With r2SCAN+rVV10, we obtain for monoclinic (P21/c) Hf0.5Zr0.5O2 with In on 12.5% of the cation sites and compensating vacancies on 3.12% of the O sites (stress-free, one quasi-random Hf14Zr14In4O62 cell) a mean Born effective charge of In of 3.55 e, a mean Born effective charge of Hf of 5.07 e, a mean Born effective charge of Zr of 5.22 e and a mean Born effective charge of O of -2.55 e.